formula & space group & case & theory & result \\
\hline
Y2Pt4AgAl3 & P-4m2 & Zn substituting for Al (8-fold site), 16.7% Zn & DFT-PBEsol & density of states N(E) averaged over approximately E$_F$ ± 0.4 eV 0.425 states/eV per atom \\
tetragonal MgMnSi & P4/nmm, No. 129 & neutral Mg vacancy defect, 24-atom supercell & DFT-HSE06 & density of states N(E) averaged over approximately E$_F$ ± 0.4 eV 0.334 states/eV per atom; DOS spin polarization near E$_F$ 13.97 %; net magnetic moment of the simulation cell (spin only) 25.41 μ_B; largest local magnetic moment (spin contribution) 3.323 μ_B \\
monoclinic TiTa$_5$W$_6$ & C2/m, No. 12 & neutral O in an interstitial position, 24-atom supercell & DFT-PBEsol & density of states N(E) averaged over approximately E$_F$ ± 0.4 eV 0.653 states/eV per atom \\
tetragonal BaPd$_4$Bi$_2$ & P4$_2$/mnm, No. 136 & Pb-on-Bi substitution, substituted fraction x = 1/8 & r2SCAN+rVV10+SOC & density of states N(E) averaged over approximately E$_F$ ± 0.4 eV 0.536 states/eV per atom \\